Simulation summary

When rhombohedral Ta$_5$Nb$_2$ (space group R-3m, No. 166) is calculated with PBEsol, the D(E) averaged from about 0.2 eV below to about 0.2 eV above E$_F$ is 1.329 states/eV per atom.
We ran LDA on trigonal TaZrHfS$_6$ (space group P3m1, No. 156) (at 2 GPa) and found that its D(E) averaged from about 0.2 eV below to about 0.2 eV above E$_F$ is 0.304 states/eV per atom.
We ran r²SCAN on tetragonal Al$_2$Mo$_3$ (space group P4/mbm, No. 127) (at 10 GPa) and found that its D(E) averaged from about 0.2 eV below to about 0.2 eV above E$_F$ is 0.707 states/eV per atom.
We ran mBEEF on tetragonal GaCuMg$_4$ (space group I422, No. 97) and found that its D(E) averaged from about 0.2 eV below to about 0.2 eV above E$_F$ is 0.352 states/eV per atom.
When trigonal HfCu$_2$P$_2$ (space group P-3m1, No. 164) (-1% biaxial strain in the (0001) plane) is calculated with r²SCAN, the D(E) averaged from about 0.2 eV below to about 0.2 eV above E$_F$ is 0.113 states/eV per atom, the strain energy is 2.790 meV per atom and the average of the two in-plane principal stresses (tension taken as positive) is -2.913 GPa.
When Au2Al3 (space group P-3m1) is calculated with HSE06, the D(E) averaged from about 0.2 eV below to about 0.2 eV above E$_F$ is 0.251 states/eV per atom.
We ran r²SCAN+rVV10 on TiCu2 (space group Cmcm) and found that its D(E) averaged from about 0.2 eV below to about 0.2 eV above E$_F$ is 0.511 states/eV per atom.
We ran SG4 on tetragonal Sn$_2$Ag$_2$La (space group I4/mmm, No. 139) and found that its D(E) averaged from about 0.2 eV below to about 0.2 eV above E$_F$ is 0.261 states/eV per atom.